DFT results

r²SCAN+rVV10 gives the reaction Al-N + H2O → Al-OH + H-N of one molecule with one Al-N bond in AlN in non-crystalline form (at one 1.83 Å bond picked as typical, with the attacked Al bonded to 4 N, and the leaving N to 4 Al at angles of 104°, 108° and 114° to the bond, before the molecule comes) (remark: a learned potential made the glass) a Bader charge on the attacked Al atom of 2.39 e and a QTAIM charge of the leaving N atom of -2.40 e.
r²SCAN+rVV10 predicts that the reaction Al-O + NH3 → Al-NH2 + H-O of one molecule with one Al-O bond in Al2O3 in non-crystalline form (at the saddle point for one 1.83 Å bond chosen for a low-lying saddle, Al under attack bound to 5 O, departing O bound to 3 Al at 118° and 148° from the bond) (remark: a learned potential made the glass; other bonds change too) has a Bader charge on the attacked Al atom of 2.51 e, a QTAIM charge of the leaving O atom of -1.56 e, a QTAIM charge of the molecule's N atom of -1.58 e and a transferred-H Bader charge of 0.63 e.
r²SCAN+rVV10 gives the reaction Al-O + NH3 → Al-NH2 + H-O of one molecule with one Al-O bond in amorphous Zr2Al2O7 (at one 1.79 Å bond picked for a low product, with the attacked Al bonded to 4 O, and the leaving O to 2 Al and 1 Zr at angles of 112° and 135° to the bond, with the molecule beside it, before it reacts) (remark: a learned potential made the glass; other bonds change too) a Bader charge on the attacked Al atom of 2.48 e, a QTAIM charge of the leaving O atom of -1.57 e, a QTAIM charge of the molecule's N atom of -1.49 e and a transferred-H Bader charge of 0.48 e.
r²SCAN+rVV10 predicts that the reaction Al-N + H2O → Al-OH + H-N of one molecule with one Al-N bond in Al3O3N in non-crystalline form (at one 1.78 Å bond picked as typical, with the attacked Al bonded to 2 O and 2 N, and the leaving N to 4 Al at angles of 94°, 110° and 116° to the bond, before the molecule comes) (remark: a learned potential made the glass) has a Bader charge on the attacked Al atom of 2.43 e and a QTAIM charge of the leaving N atom of -2.39 e.